DFT results

At the r²SCAN level, Pd4PtZnI [P4/mmm] shows an E_f of -0.17 eV per atom.